Calculated properties

amorphous WO$_3$, OH coverage 4.1 nm⁻² (native WOx model), reaction O-[C5H13O2Si]* + HfCl4 → O-HfCl3* + [C5H13O2Si]Cl at a full inhibitor layer of trimethoxy(propyl)silane (bound by Si(nPr)(OMe)3 + H* → SiC5H13O2* + CH4O; 2.0 per nm²), 1.46 nm² surface unit cell
functional: optB88-vdW//r2SCAN+rVV10
remark: not checked against measurements; from a constrained structure, not a true saddle; one patch of a glass that a learned potential made
apparent activation energy relative to the separated reactants: 1.52 eV
surface reaction barrier starting from the adsorbed state: 2.54 eV

amorphous HfO2 with 6.7 OH per nm², reaction O-H* + GaCl3 → O-GaCl2* + HCl at a full inhibitor layer of (dimethylamino)trimethylsilane (bound by SiMe3(NMe2) + H* → SiC3H9* + C2H7N; 2.5 per nm²), 1.19 nm² cell
functional: ωB97M-V//r2SCAN+rVV10
remark: not checked against measurements; from a constrained structure, not a true saddle; one patch of a glass that a learned potential made; the top may be a constrained point on the way into the layer
apparent activation energy relative to the separated reactants: -0.50 eV
E$_{TS}$(inhibited) − E$_{TS}$(uninhibited), each at its best site: 0.65 eV

pristine Cu(111), reaction [C6H5N]H* + HfCp(OMe)3 → [C6H5N]Hf(C5H5)(OMe)2* + MeOH (HfCp(OMe)3 = (cyclopentadienyl)trimethoxohafnium) at a full inhibitor layer of aniline (bound by aniline → C6H6N* + ½ H2; 5.4 per nm²), less one molecule per cell,, 1.48 nm² surface unit cell
functional: optB88-vdW//r2SCAN+rVV10
remark: not checked against measurements
apparent activation energy relative to the separated reactants: 2.09 eV
surface reaction barrier starting from the adsorbed state: 2.82 eV
reaction energy from the separated reactants to the adsorbed products: 1.84 eV
reaction energy from the separated reactants to the separated products: 2.57 eV

disordered RuO$_2$ on Ru(0001) with an OH density of 3.8 nm⁻² (ruthenium native-oxide model), reaction CoCp2 → C10H9Co* + H* (by C-H scission, and then H2O leaves to the gas, taking the surface's OH with it; CoCp2 = bis(cyclopentadienyl)cobalt), 1.57 nm² surface unit cell
functional: RPBE//r2SCAN+rVV10
remark: r2SCAN+rVV10 missed its lab check on barriers; its electronic state is in doubt; one patch of a glass that a learned potential made
apparent activation energy relative to the separated reactants: 0.92 eV

pristine Ru(0001), reaction [C8H17S]* + HfCl4 → Cl* + [C8H17S]HfCl3 at a full inhibitor layer of 1-octanethiol (bound by OctSH → C8H17S* + ½ H2; 5.7 per nm²), 1.57 nm² surface unit cell
functional: optB88-vdW//r2SCAN+rVV10
remark: not checked against measurements; the top may be a constrained point on the way into the layer
apparent activation energy relative to the separated reactants: 2.76 eV

amorphous Al$_2$O$_3$ with 7.2 OH/nm², reaction O-H* + Si(nPr)Cl3 → O-Si(nPr)Cl2* + HCl (Si(nPr)Cl3 = trichloro(propyl)silane), 1.11 nm² surface unit cell
functional: ωB97M-V//r2SCAN+rVV10
remark: r2SCAN+rVV10 missed its lab check on barriers; a lower path may exist; an adduct forms first, over the path's highest saddle; one patch of a glass that a learned potential made; other bonds change too; the slab has a lower form
transition-state energy (relative to the separated reactants, after an earlier step): -0.82 eV

OH-terminated wurtzite ZnO(0001) with a bridging hydroxyl density of 5.6 nm⁻², reaction [C4H9S]* + Hf(NMe2)4 → NMe2* + [C4H9S]Hf(NMe2)3 (Hf(NMe2)4 = tetrakis(dimethylamido)hafnium) at a full inhibitor layer of butanethiol (bound by BuSH + OH* → C4H9S* + H2O; 5.5 per nm²), 1.44 nm² surface unit cell
functional: optB88-vdW//r2SCAN+rVV10
remark: not checked against measurements; from a constrained structure, not a true saddle; the polar slab has an unscreened field
apparent activation energy relative to the separated reactants: 6.53 eV
surface reaction barrier starting from the adsorbed state: 7.29 eV

O-terminated TiN(111) with 1 ML O on the sites of the next N layer and H on 1/3 of the O atoms, reaction O-[C6H11]* + HfCl4 → O-HfCl3* + [C6H11]Cl at a full inhibitor layer of 3-hexyne (bound by hexyne + H* → C6H11*; 3.1 per nm²), less one molecule per cell,, 1.62 nm² surface unit cell
functional: rev-vdW-DF2//r2SCAN+rVV10
remark: not checked against measurements; from a constrained structure, not a true saddle
apparent activation energy relative to the separated reactants: 3.33 eV
surface reaction barrier starting from the adsorbed state: 3.79 eV

pristine W(110), reaction TaCl5 → TaCl4* + Cl* at a full inhibitor layer of aniline (bound by aniline → C6H6N* + ½ H2; 2.7 per nm²), 1.48 nm² surface unit cell
functional: rev-vdW-DF2//r2SCAN+rVV10
remark: not checked against measurements; an unconfirmed saddle
apparent activation energy relative to the separated reactants: -0.99 eV
surface reaction barrier starting from the adsorbed state: 0.07 eV
E$_{TS}$(inhibited) − E$_{TS}$(uninhibited), each at its best site: 2.99 eV

amorphous SiO$_2$ with 4.1 OH/nm², reaction O-H* + HfCl4 → O-HfCl3* + HCl at a full inhibitor layer of (dimethylamino)dimethyl(3,3,3-trifluoropropyl)silane (bound by SiMe2(C2H4CF3)(NMe2) + H* → SiC5H10F3* + C2H7N; 2.1 per nm²), less one molecule per cell,, 1.45 nm² surface unit cell
functional: optB88-vdW//r2SCAN+rVV10
remark: not checked against measurements; one patch of a glass that a learned potential made; the slab has a lower form
apparent activation energy relative to the separated reactants: -0.44 eV
surface reaction barrier starting from the adsorbed state: 0.55 eV
E$_{TS}$(inhibited) − E$_{TS}$(uninhibited), each at its best site: 0.25 eV
reaction energy from the separated reactants to the adsorbed products: -0.82 eV
reaction energy from the separated reactants to the separated products: -0.38 eV

hydroxylated hexagonal La2O3(0001), with 10.0 OH per nm², reaction [C4H9S]* + Ru(EtCp)2 → EtCp* + [C4H9S]Ru(EtCp) (Ru(EtCp)2 = bis(ethylcyclopentadienyl)ruthenium) at a full inhibitor layer of butanethiol (bound by BuSH + OH* → C4H9S* + H2O; 5.8 per nm²), 1.20 nm² cell
functional: r2SCAN+rVV10
remark: not checked against measurements; from a constrained structure, not a true saddle; the slab has a lower form; the surface has many forms, and lower ones may exist
apparent activation energy relative to the separated reactants: 10.01 eV

Si(100)-2×1 fully covered by H–Si–Si–OH dimers with the same orientation along the row, reaction O-[C3H9Si]* + MoCl5 → O-MoCl4* + [C3H9Si]Cl at a full inhibitor layer of (dimethylamino)trimethylsilane (bound by SiMe3(NMe2) + H* → SiC3H9* + C2H7N; 3.4 per nm²), less one molecule per cell,, 1.18 nm² surface unit cell
functional: r2SCAN+rVV10
remark: not checked against measurements; an unconfirmed saddle; its electronic state is in doubt
apparent activation energy relative to the separated reactants: 0.99 eV

pristine Co(0001), reaction C4H9S* + H2 → BuSH + H* at a full inhibitor layer of butanethiol (bound by BuSH → C4H9S* + ½ H2; 6.1 per nm²), 1.47 nm² surface unit cell
functional: r2SCAN+rVV10
remark: this method missed its lab check on layers' densities and losses; a higher saddle may lie on the way; a lower path may exist; the saddle may be that of another motion
apparent activation energy relative to the separated reactants: 1.05 eV
max ΔE‡ from a minimum on the path: 0.89 eV

4H-SiC(0001), with one H on each top Si atom, reaction Si-H* + Mo(PhEt)2 → Si-Mo(PhEt)(PhEt·H)* (Mo(PhEt)2 = bis(ethylbenzene)molybdenum), 0.98 nm² cell
functional: ωB97M-V//r2SCAN+rVV10
remark: r2SCAN+rVV10 missed its lab check on barriers; a higher saddle may lie on the way; a lower path may exist; a structure isn't fully relaxed; crowded by its periodic images; on the hexagonally stacked one of this polytype's two terraces; other bonds change too
apparent activation energy relative to the separated reactants: 2.42 eV